Q: What does r²SCAN+rVV10 give for HfO2:(V,N) in the polar Pca2₁ phase, 6.25% cation-site V and 3.12% anion-site N (stress-free, single Hf30V2O62N2 special quasirandom structure, collective polarization reversal through the Pbcm intermediate with oxygen crossing the cation planes) (remark: this method missed its lab check; real films switch at far lower fields)?
A: The intrinsic Ec from the steepest slope of the path (forward) is 16.8 MV/cm and the Ec,int from the path's maximum slope, backward direction is 16.7 MV/cm.

Q: What does GGA-PBEsol give for Y-doped polar orthorhombic Hf0.5Zr0.5O2 (Pca2₁) with Y on 6.25% of cation sites and charge-compensating vacancies on 1.56% of O sites (biaxially strained (+2%) (001) film, single Hf15Zr15Y2O63 SQS, coherent polarization reversal, O-crossing path through Pbcm (cation planes traversed)) (remark: the same calculation in r2SCAN+rVV10 missed its lab check; real films switch at far lower fields)?
A: The intrinsic Ec from the steepest slope of the path (forward) is 16.6 MV/cm and the Ec,int from the path's maximum slope, backward direction is 15.8 MV/cm.

Q: What does LDA give for polar o-phase ZrO2 (Pca2_1) doped with Ca on 3.12% of cation sites, with 1.56% of the O sites vacant for charge compensation and a further 1.56% vacant uncompensated (stress-free cell, one SQS of composition Zr31CaO62, uniform +P to -P reversal, polar ↔ spacer layers) (remark: the same calculation in r2SCAN+rVV10 missed its lab check; real films switch at far lower fields)?
A: The intrinsic Ec from the steepest slope of the path (forward) is 8.2 MV/cm and the Ec,int from the path's maximum slope, backward direction is 6.4 MV/cm.

Task: estimate the r²SCAN+rVV10 result for HfO2 in the polar orthorhombic Pca2_1 phase ((001)-oriented layer strained biaxially by -1%, whole-crystal polarization flip in which oxygen goes through the planes of metal atoms, by way of Pbcm) (remark: this method missed its lab check; real films switch at far lower fields).
Answer: intrinsic Ec from the steepest slope of the path (forward) 18.1 MV/cm and Ec,int from the path's maximum slope, backward direction 18.1 MV/cm

Task: estimate the r²SCAN+rVV10 result for ZrO2 in the polar orthorhombic Pca2_1 phase ((001)-oriented film under 0% epitaxial (biaxial) strain, coherent switching in which polar and spacer layers interchange) (remark: this method missed its lab check; real films switch at far lower fields).
Answer: intrinsic Ec from the steepest slope of the path (forward) 10.9 MV/cm and Ec,int from the path's maximum slope, backward direction 10.8 MV/cm

Q: What does r²SCAN give for wurtzite AlN with Mg on 16.7% of the cation sites and V on 8.33% of the cation sites (stress-free, one quasi-random Al36Mg8V4N48 cell, uniform polarization reversal through the layered hexagonal structure) (remark: the same calculation in r2SCAN+rVV10 missed its lab check; real films switch at far lower fields)?
A: The intrinsic Ec from the steepest slope of the path (forward) is 24.1 MV/cm and the Ec,int from the path's maximum slope, backward direction is 23.1 MV/cm.

Q: What does LDA give for HfO2 in the polar orthorhombic Pca2_1 structure with La replacing 3.12% and Al replacing 3.12% of the cations, charge-balanced by vacancies on 1.56% of the O sites (stress-free cell, one SQS of composition Hf30LaAlO63, uniform +P to -P reversal, polar ↔ spacer layers) (remark: the same calculation in r2SCAN+rVV10 missed its lab check; another path to the same state is lower; real films switch at far lower fields)?
A: The intrinsic Ec from the steepest slope of the path (forward) is 17.0 MV/cm and the Ec,int from the path's maximum slope, backward direction is 18.1 MV/cm.

Q: What does r²SCAN give for Ca-doped polar orthorhombic Hf0.5Zr0.5O2 (Pca2₁) with Ca on 3.12% of cation sites and charge-compensating vacancies on 1.56% of O sites (uniform switching through the tetragonal structure, (001) film, ε_biax = -1%, one quasirandom Zr16Hf15CaO63 cell) (remark: the same calculation in r2SCAN+rVV10 missed its lab check; real films switch at far lower fields)?
A: The intrinsic Ec from the steepest slope of the path (forward) is 10.3 MV/cm and the Ec,int from the path's maximum slope, backward direction is 8.7 MV/cm.

Task: estimate the r²SCAN result for vacancy-compensated Zn-doped wurtzite Al0.67Sc0.33N (Zn on 18.8% of cation sites, vacancies on 6.25% of N sites) (stress-free, one Al23Sc16Zn9N45 SQS, homogeneous ferroelectric reversal along the path through the layered-hexagonal nonpolar reference) (remark: the same calculation in r2SCAN+rVV10 missed its lab check; real films switch at far lower fields).
Answer: intrinsic Ec from the steepest slope of the path (forward) 13.9 MV/cm and Ec,int from the path's maximum slope, backward direction 9.8 MV/cm

Q: What does LDA give for polar orthorhombic (Pca21) Hf0.5Zr0.5O2 (stress-free, one quasi-random Hf16Zr16O64 cell, uniform polarization reversal with the polar and spacer layers swapping roles) (remark: the same calculation in r2SCAN+rVV10 missed its lab check; another path to the same state is lower; real films switch at far lower fields)?
A: The intrinsic Ec from the steepest slope of the path (forward) is 21.7 MV/cm and the Ec,int from the path's maximum slope, backward direction is 21.8 MV/cm.

Q: What does GGA-PBEsol give for wurtzite AlN with Lu on 16.7% of the cation sites (stress-free, one quasi-random Al40Lu8N48 cell, uniform polarization reversal through the layered hexagonal structure) (remark: the same calculation in r2SCAN+rVV10 missed its lab check; real films switch at far lower fields)?
A: The intrinsic Ec from the steepest slope of the path (forward) is 21.0 MV/cm and the Ec,int from the path's maximum slope, backward direction is 20.8 MV/cm.

Q: What does r²SCAN give for Mg-doped wurtzite ZnO with Mg on 41.7% of cation sites (stress-free, one Zn28Mg20O48 SQS, homogeneous ferroelectric reversal along the path through the layered-hexagonal nonpolar reference) (remark: the same calculation in r2SCAN+rVV10 missed its lab check; real films switch at far lower fields)?
A: The intrinsic Ec from the steepest slope of the path (forward) is 11.8 MV/cm and the Ec,int from the path's maximum slope, backward direction is 11.8 MV/cm.

Task: estimate the LDA result for Yb-doped polar orthorhombic HfO2 (Pca2₁) with Yb on 12.5% of cation sites and charge-compensating vacancies on 3.12% of O sites (stress-free, one Hf28Yb4O62 SQS, homogeneous ferroelectric reversal along the tetragonal-mediated path) (remark: the same calculation in r2SCAN+rVV10 missed its lab check; real films switch at far lower fields).
Answer: intrinsic Ec from the steepest slope of the path (forward) 7.9 MV/cm and Ec,int from the path's maximum slope, backward direction 5.9 MV/cm

Task: estimate the GGA-PBEsol result for Gd-doped wurtzite GaN with Gd on 16.7% of cation sites ((0001) epitaxial film, biaxial strain of -1%, alloy modelled by one Ga40Gd8N48 SQS, spatially uniform P reversal passing through hexagonal BN-like layers) (remark: the same calculation in r2SCAN+rVV10 missed its lab check; real films switch at far lower fields).
Answer: intrinsic Ec from the steepest slope of the path (forward) 39.2 MV/cm and Ec,int from the path's maximum slope, backward direction 38.3 MV/cm

Task: estimate the r²SCAN+rVV10 result for polar orthorhombic (Pca21) Hf0.5Zr0.5O2 with Gd on 6.25% of the cation sites and compensating vacancies on 1.56% of the O sites ((001) film at +3% biaxial strain, one quasi-random Hf15Zr15Gd2O63 cell, uniform polarization reversal with oxygen crossing the cation planes, through Pbcm) (remark: this method missed its lab check; real films switch at far lower fields).
Answer: intrinsic Ec from the steepest slope of the path (forward) 15.9 MV/cm and Ec,int from the path's maximum slope, backward direction 15.0 MV/cm

Q: What does r²SCAN+rVV10 give for Yb-doped polar orthorhombic Hf0.5Zr0.5O2 (Pca2₁) with Yb on 12.5% of cation sites and charge-compensating vacancies on 3.12% of O sites (stress-free, single Hf14Zr14Yb4O62 special quasirandom structure, collective polarization reversal through the Pbcm intermediate with oxygen crossing the cation planes) (remark: this method missed its lab check; real films switch at far lower fields)?
A: The intrinsic Ec from the steepest slope of the path (forward) is 22.9 MV/cm and the Ec,int from the path's maximum slope, backward direction is 31.3 MV/cm.

Task: estimate the r²SCAN result for wurtzite Ga0.75Sc0.25N with La on 12.5% of the cation sites (stress-free, one quasi-random Ga30Sc12La6N48 cell, uniform polarization reversal through the layered hexagonal structure) (remark: the same calculation in r2SCAN+rVV10 missed its lab check; real films switch at far lower fields).
Answer: intrinsic Ec from the steepest slope of the path (forward) 21.0 MV/cm and Ec,int from the path's maximum slope, backward direction 22.8 MV/cm

Q: What does r²SCAN give for Bi-doped polar orthorhombic Hf0.5Zr0.5O2 (Pca2₁) with Bi on 12.5% of cation sites and charge-compensating vacancies on 3.12% of O sites (stress-free cell, one SQS of composition Hf14Zr14Bi4O62, uniform +P to -P reversal, polar ↔ spacer layers) (remark: the same calculation in r2SCAN+rVV10 missed its lab check; real films switch at far lower fields)?
A: The intrinsic Ec from the steepest slope of the path (forward) is 10.9 MV/cm and the Ec,int from the path's maximum slope, backward direction is 2.4 MV/cm.

Q: What does r²SCAN give for polar orthorhombic (Pca21) HfO2 with Y on 6.25% of the cation sites, Ti on 3.12% of the cation sites and compensating vacancies on 1.56% of the O sites (stress-free, one quasi-random Hf29Y2TiO63 cell, uniform polarization reversal with oxygen crossing the cation planes, through Pbcm) (remark: the same calculation in r2SCAN+rVV10 missed its lab check; real films switch at far lower fields)?
A: The intrinsic Ec from the steepest slope of the path (forward) is 17.6 MV/cm and the Ec,int from the path's maximum slope, backward direction is 19.1 MV/cm.

Task: estimate the LDA result for ZrO2:(Gd,F) in the polar Pca2₁ phase, 6.25% cation-site Gd and 3.12% anion-site F (stress-free, one Zr30Gd2O62F2 SQS, homogeneous ferroelectric reversal along the tetragonal-mediated path) (remark: the same calculation in r2SCAN+rVV10 missed its lab check; real films switch at far lower fields).
Answer: intrinsic Ec from the steepest slope of the path (forward) 8.6 MV/cm and Ec,int from the path's maximum slope, backward direction 8.7 MV/cm

Task: estimate the GGA-PBEsol result for Sr-doped polar orthorhombic HfO2 (Pca2₁) with Sr on 3.12% of cation sites and charge-compensating vacancies on 1.56% of O sites (uniform switching through the tetragonal structure, (001) film, ε_biax = -1%, one quasirandom Hf31SrO63 cell) (remark: the same calculation in r2SCAN+rVV10 missed its lab check; the tetragonal structure is distorted; real films switch at far lower fields).
Answer: intrinsic Ec from the steepest slope of the path (forward) 17.2 MV/cm and Ec,int from the path's maximum slope, backward direction 12.2 MV/cm

Task: estimate the r²SCAN result for wurtzite-structure GaN with 6.25% anion-site occupancy by oxygen and 2.08% charge-compensating metal-site vacancies (zero stress, Ga47N45O3 supercell, homogeneous polarization switching via the layered hexagonal phase) (remark: the same calculation in r2SCAN+rVV10 missed its lab check; real films switch at far lower fields).
Answer: intrinsic Ec from the steepest slope of the path (forward) 39.7 MV/cm and Ec,int from the path's maximum slope, backward direction 39.7 MV/cm

Q: What does r²SCAN+rVV10 give for polar orthorhombic (Pca21) Hf0.5Zr0.5O2 with Ge on 6.25% of the cation sites ((111) film at +1% biaxial strain, one quasi-random Hf15Zr15Ge2O64 cell, uniform polarization reversal with oxygen crossing the cation planes, through Pbcm) (remark: this method missed its lab check; real films switch at far lower fields)?
A: The intrinsic Ec from the steepest slope of the path (forward) is 17.2 MV/cm and the Ec,int from the path's maximum slope, backward direction is 20.0 MV/cm.

Task: estimate the r²SCAN+rVV10 result for Lu-doped wurtzite Al0.83Sc0.17N with Lu on 2.08% of cation sites (stress-free, one Al39Sc8LuN48 SQS, homogeneous ferroelectric reversal along the path through the layered-hexagonal nonpolar reference) (remark: this method missed its lab check; real films switch at far lower fields).
Answer: intrinsic Ec from the steepest slope of the path (forward) 20.7 MV/cm and Ec,int from the path's maximum slope, backward direction 20.9 MV/cm